Crystal; Space group; Case; Functional; Remark; Result
non-crystalline HfO2 carrying 6.7 OH per nm² of surface; -; I atom (bonded to Hf, and to Hf of the surface) of intact adsorbed HfI4, adsorbate coverage of 0.84 per nm²; HSE06 ΔSCF on r2SCAN+rVV10 geometries; "not checked against measurements; one small patch, and a learned potential made the glass"; core-level I 3d5/2 binding-energy shift (relative to I bonded to Hf in gaseous HfI4) -2.73 eV
amorphous SiCN:H with a hydrogen content of 39 at.% (simulation cell Si36N22C28H54); -; reaction Si-H + HBr → Si-Br + H2 of one molecule with one Si-H bond, at one 1.5 Å bond picked as typical, with the attacked Si bonded to 1 H, 1 N and 2 C, and the leaving H to 1 Si, in the product; r2SCAN+rVV10; the glass is a bond-switching model; "Bader charge of the attacked Si 2.74 e; Bader charge of the molecule's Br -0.70 e"
gaseous Ta(iPr)Cl4; -; -; PBE0-D3(BJ); -; "dipole moment 2.21 D; HOMO energy -8.13 eV; computed HOMO-LUMO gap 4.99 eV; zero-point energy 257.5 kJ/mol; standard entropy at 298 K 479 J/(mol K); harmonic wavenumber of the strongest infrared band 361 cm-1"
low-density amorphous InGaZnO4 (5.24 g/cm³); -; O atom (bonded to 2 In and 1 Ga at 1.81 to 2.18 Å), defect-free quenched configuration #4; r2SCAN with semicore states; "such values missed their lab check; a learned potential made the glass"; quadrupole coupling C_Q of ¹⁷O 3.79 MHz
the gas-phase reaction AsH2(CF3) → AsH + CHF3; -; -; ωB97M-V//PBE0-D3(BJ); not checked against measurements; "reaction enthalpy at 298 K 112.4 kJ/mol; Gibbs energy of reaction at 298 K and 1 bar 70 kJ/mol; Gibbs energy of reaction at 500 K and 1 bar 42 kJ/mol; Gibbs energy of reaction at 700 K and 1 bar 15 kJ/mol"
gaseous W(C6H6); -; name: (benzene)tungsten; ωB97X-D3(BJ); a ground state's spin is unsure; W-C distance (center to ligand) 2.184 Å
single gas-phase pair of neutral K and La atoms; -; interaction energy as a fraction of the bare internuclear repulsion, lowest state identified; scalar-relativistic r2SCAN; "not checked against measurements; r2SCAN's free La atom has a configuration that isn't the lowest in CCSD(T)"; "screening function (2.8 Å apart) 3.71e-06; screening function (3 Å apart) -4.75e-05"
an adlayer of atomic Cl on Ni/Si-terminated NiSi(010) (axes b < a < c); -; 1.16 nm² cell; harmonic free energies on optB88-vdW//rev-vdW-DF2; "not checked against measurements; rough, and ignores reactions"; "equilibrium coverage (200 °C, under 10 Pa of Cl2) 10.4 per nm²; equilibrium coverage (300 °C, under 10 Pa of Cl2) 10.4 per nm²; equilibrium coverage (400 °C, under 10 Pa of Cl2) 8.7 per nm²"
gas-phase reaction SeMe(hmds) → SeMe + hmds; -; hmds: bis(trimethylsilyl)amido; a collision-limit estimate on PBE0-D3(BJ); not checked against measurements; "log10 of an upper bound on the high-pressure rate constant in s⁻¹ (200 °C) -8.0; log10 of an upper bound on the high-pressure rate constant in s⁻¹ (300 °C) -3.1; log10 of an upper bound on the high-pressure rate constant in s⁻¹ (400 °C) 0.2"
non-crystalline Al2O3 with 7.2 surface OH groups per square nanometer; -; "reaction O-H* + MoOCl4 → O-MoOCl3* + HCl at a full inhibitor layer of aniline (bound by aniline + OH* → C6H6N* + H2O; 4.5 per nm²), less one molecule per cell,, 1.11 nm² periodic slab, gas held at 10 Pa"; transition-state theory on HSE06-D3(BJ)//r2SCAN+rVV10; "not checked against measurements; from a constrained structure, not a true saddle; one patch of a glass that a learned potential made; the slab has a lower form; the true top may be higher; with estimated vibrations"; log10 of the rate constant of the reaction from the adsorbed state in s⁻¹ (400 °C) -1.0
H interstitial in an amorphous In-Zn mixed oxide (In:Zn = 1:3 by moles of metal); -; 153-atom model no. 5; HISS + transition-state theory with r2SCAN prefactors; "a learned potential made the glass; the activation energy is too high, to judge by measurements"; "activation energy of the defect's diffusivity (charge +1, 100 to 400 °C) 1.33 eV; log10 of the diffusivity's Arrhenius prefactor in cm²/s (charge +1, 100 to 400 °C) -1.6"
Ca-Cu-Bi compound CaCuBi; P6_3/mmc; structure optimized with r2SCAN; r2SCAN + spin-orbit coupling; "without dispersion, so weakly bound layers or chains may lie too far apart; its Fermi surface is small, so slight doping could change this greatly; it has a gap, or nearly one, in some functional, so may be no metal"; "ballistic conductance per area (across the (0001) plane) 0.0150 ×10¹⁵ S/m²; ballistic conductance per area (across the (10-10) plane) 0.0368 ×10¹⁵ S/m²; ballistic conductance per area (across the (11-20) plane) 0.0374 ×10¹⁵ S/m²; ballistic conductance per area (across the (10-11) plane) 0.0338 ×10¹⁵ S/m²"
the gas-phase ion-pair formation e⁻ + TiCl4(OH2) → TiCl3(OH2)⁺ + Cl⁻ + e⁻; -; -; r2SCAN-D4//ωB97X-D3(BJ); not checked against measurements; thermochemical threshold energy at 0 K 7.30 eV
decomposition of surface-bound HCOO to surface-bound CO2 and hydrogen adatom on Ni(111); -; -; r2SCAN+rVV10//rev-vdW-DF2; the same calculation in rev-vdW-DF2 missed its lab check; activation barrier from the adsorbed reactant 0.95 eV
the reaction CHCCCH* → 2 CHC* on Si-terminated IrSi(011) (axes b < a < c); -; -; harmonic transition-state theory on optB88-vdW//rev-vdW-DF2; "the same calculation in rev-vdW-DF2 missed its lab check on barriers; the barrier may be too low, as DFT didn't follow the whole path"; "log10 of the forward rate constant in s⁻¹ (200 °C) -4.3; log10 of the forward rate constant in s⁻¹ (300 °C) -1.1; log10 of the forward rate constant in s⁻¹ (400 °C) 1.1; log10 of the backward rate constant in s⁻¹ (300 °C, per site at unit coverages) 5.4; log10 of the reaction probability per collision from the gas (300 °C) 0.0"
amorphous In-Ga-Zn-O (In:Ga:Zn = 4:2:3); -; O atom (bonded to 1 In and 2 Ga at 1.84 to 2.34 Å), defect-free quenched configuration #5; r2SCAN with semicore states; "such values missed their lab check; a learned potential made the glass"; quadrupole coupling C_Q of ¹⁷O 5.43 MHz
ZnTe; F-43m; Co on Zn's site; HSE06; this method missed its lab check on levels; emission width at 300 K (hole capture at charge -1) 0.24 eV
surface vacancy on hcp Ru(10-11); -; in a larger cell of 144 sites, ideal cut, lowest-energy termination; PBEsol; the same calculation in r2SCAN missed its lab check on pure metals' adatoms; "migration barrier (along [010]) 1.17 eV; migration barrier (across [010]) 1.57 eV"
an adlayer of atomic F on Si-terminated Mo3Si(110); -; 1.35 nm² cell; r2SCAN+rVV10//rev-vdW-DF2; not checked against measurements; "mean formation energy per adsorbate (0.7 per nm², against F2(g)) -4.06 eV; mean formation energy per adsorbate (3.0 per nm², against F2(g)) -4.05 eV; mean formation energy per adsorbate (5.9 per nm², against F2(g)) -4.01 eV"
an isolated pair of neutral Fe and Ru atoms; -; lowest electronic state found, relative to the separate atoms; scalar-relativistic PBE0; not checked against measurements; "interaction energy (0.6 Å apart) 995.2 eV; interaction energy (0.7 Å apart) 533.9 eV; interaction energy (0.8 Å apart) 298.2 eV; interaction energy (0.9 Å apart) 172.9 eV; interaction energy (1 Å apart) 101.9 eV; interaction energy (1.1 Å apart) 59.79 eV"
reaction 2 [AlI3]2(g) + 1/2 [ScI3]2(g) + 6 H2(g) → Al3Sc(s) + AlI3(g) + 12 HI(g); -; -; optB88-vdW//rev-vdW-DF2; this method missed its lab check, putting depositions too far uphill; "electronic reaction energy 14.16 eV; reaction free energy with each gas at 1 bar (200 °C) 10.53 eV; reaction free energy with each gas at 1 bar (300 °C) 9.87 eV; reaction free energy with each gas at 1 bar (400 °C) 9.22 eV"
gas-phase reaction HCl + Si(OCH3)(OSiH3)3 → CH3OH + SiCl(OSiH3)3; -; "second reactant: a molecular model of a methoxy group; surface modeled: silica"; PBE0-D3(BJ)//ωB97X-D3(BJ); not checked against measurements; activation enthalpy at 298 K (from separated reactants, singlet path) 62.0 kJ/mol
monoclinic (P21/c) HfO2 with Dy on 12.5% of the cation sites and compensating vacancies on 3.12% of the O sites; -; stress-free, one quasi-random Hf28Dy4O62 cell; r2SCAN+rVV10; not checked against measurements; "shortest edge of the pseudocubic cell 5.142 Å; middle edge of the pseudocubic cell 5.202 Å; longest edge of the pseudocubic cell 5.298 Å"
non-crystalline SiO2 with 4.1 surface OH groups per square nanometer; -; "reaction O-H* + MoF6 → O-MoF5* + HF at a full inhibitor layer of (dimethylamino)trimethylsilane (bound by SiMe3(NMe2) + H* → SiC3H9* + C2H7N; 2.8 per nm²), less one molecule per cell,, surface cell area 1.45 nm²"; rev-vdW-DF2//r2SCAN+rVV10; "not checked against measurements; one patch of a glass that a learned potential made; the slab has a lower form"; "transition-state energy (relative to the separated reactants) 0.77 eV; activation barrier (from the adsorbed state) 1.09 eV; reaction energy (from the separated reactants to the adsorbed products) -0.03 eV; reaction energy (from the separated reactants to the separated products) 0.25 eV"